Simulation summary

amorphous InGaZnO4 of low density (5.24 g/cm³), Zn atom (bonded to 4 O; 3.73 Å from the defect) at interstitial H (charge -1; as a hydroxyl; nearest metals Ga at 2.4 Å, Zn at 2.8 Å, In at 2.9 Å, Ga at 3.0 Å and Ga at 3.2 Å) | HSE06 on r2SCAN geometries (remark: such values missed their lab check; a learned potential made the glass; it may ionize in a larger cell; metals trap two of the electrons, and in HSE06 such forms are almost never as stable as charge +1; includes a lasting rearrangement of the glass) | ⁶⁷Zn quadrupole coupling C_Q (eQV_zz/h): 21.4 MHz